First-principles data

Crystal; Symmetry; Case; Method; Calculated energy gap [eV]; expt.
CaHgSn intermetallic; P6₃mc; -; r2SCAN-L; 0.00; -
NiPt₃TiSi₃ (nickel platinum titanium silicide); Cmm2; -; HSE03; 0.00; -
TiSi (titanium silicide); Cmmm; (100) facet, 12.6 Å thick layer; HSEsol; 0.00; bulk TiSi (Pnma): band gap = 0 eV (metallic, no gap)
Ti₂CoAl intermetallic; R3m; -; HSE06; 0.00; -